crystal	symmetry	functional	result
As2 Sb1 Se6	C2/c	r2SCAN+rVV10	electric field gradient Vzz at Sb -1.33 ×10²¹ V/m²; Sb quadrupolar asymmetry parameter ηQ 0.47; absolute value of eQV_zz/h at the antimony nucleus 17.4 MHz; max. NQR freq. (Sb) 5.03 MHz; electric field gradient Vzz at As -9.04 ×10²¹ V/m²; As quadrupolar asymmetry parameter ηQ 0.17
dirhodium trioxide(II)	-	r2SCAN	rhodium 4d occupation number per atom 7.3; centroid of the occupied Rh 4d PDOS (E_VBM = 0) -2.55 eV; oxygen 2p occupation number per atom 4.8; centroid of the occupied O 2p PDOS (E_VBM = 0) -5.24 eV
Al4 Au3 Cu1 La2	P-4m2	r2SCAN	electric field gradient Vzz at La 6.54 ×10²¹ V/m²; La quadrupolar asymmetry parameter ηQ 0.08; absolute value of eQV_zz/h at the lanthanum nucleus 32.6 MHz; max. NQR freq. (La) 6.98 MHz; electric field gradient Vzz at Cu -1.17 ×10²¹ V/m²; Cu quadrupolar asymmetry parameter ηQ 0.00
Cu1 Ni2	P-3m1	r2SCAN	nickel 3d occupation number per atom 8.8; normalized first moment of the occupied Ni 3d projected density of states about EF -2.15 eV; copper 3d occupation number per atom 9.8; normalized first moment of the occupied Cu 3d projected density of states about EF -3.06 eV
O1 Pt1 Zr6	P-1	r2SCAN	bare Drude plasma energy 2.71 eV; minimum unscreened ħω_p over polarizations 2.23 eV; energy of the lowest plasmon mode 15.41 eV; LSPR quality factor −ε′/ε″ (λ = 633 nm) 0.00; solar-weighted absorptance of an optically thick sample 41 %; luminous transmittance of a 10 nm thick film 20 %
Ag2MoO2F4	C2/m	r2SCAN+rVV10	fluorine 2p occupation number per atom 5.5; centroid of the occupied F 2p PDOS (E_VBM = 0) -4.95 eV
Ba1 N1 Sn1 Sr2	P4/mmm	r2SCAN+rVV10	CIE L* 59; a* coordinate in CIELAB color space -1; b* coordinate in CIELAB colour space -7; chroma in the CIE L*a*b* colour space 7
As2 Ca2 Rh5 Zn1	P4/mbm	r2SCAN	avg. Bader vol. (Ca) 12.0 Å^3; avg. Bader vol. (Rh) 19.3 Å^3; avg. Bader vol. (Zn) 14.1 Å^3; avg. Bader vol. (As) 15.0 Å^3